Simulation summary

With HSE06 ΔSCF on r²SCAN+rVV10 geometries, we obtain for an N atom (in a molecule with no bond to the surface; bonded to 2 C and Hf; accepting an H bond from N; one of 4 alike) of intact adsorbed Hf(NEtMe)4 on β-Si3N4(0001) with 6.0 NH2 and 6.0 NH per nm² (coverage 0.67 per nm²) (remark: its lab check passed, but had no case like this) a N 1s core-level binding energy (CLBE, from the surface's pre-adsorption vacuum level, aligned to one measured peak) of 402.14 eV and a N 1s CLS relative to the substrate component of 1.70 eV. Calculations on an N atom (bonded to 2 C and Zr; one of 2 alike) of intact adsorbed Zr(NMe2)4 on bare m-HfO2(-111) surface (0.76 nm⁻² coverage) with HSE06 ΔSCF on r²SCAN+rVV10 geometries (remark: its lab check passed, but had no case like this) yield a N 1s core-level binding energy (CLBE, from the surface's pre-adsorption vacuum level, aligned to one measured peak) of 402.42 eV.